Simulation summary

We ran HSE06 on AgAlCuF6 (P-31c) and found that its theoretical Eg is 3.25 eV. When Cl6GaLiTh (P-31c) is calculated with HSE06, the theoretical Eg is 4.47 eV. When CLiNiO7S (P21) is calculated with r²SCAN+U, the theoretical Eg is 0.96 eV. When Hf2Pt2GaSb (I-42d) is calculated with HSE06, the theoretical Eg is 1.30 eV. We ran r²SCAN+rVV10 on KAu2PuBr8 (P-1) and found that its theoretical Eg is 0.16 eV. When AsO3Rb3 (P213) is calculated with HSE06, the theoretical Eg is 4.52 eV. When As2CrSc (R-3m) is calculated with HSE06, the theoretical Eg is 0.00 eV. We ran HSE06 on Bi2Se4Sn (Cmcm) and found that its theoretical Eg is 0.96 eV.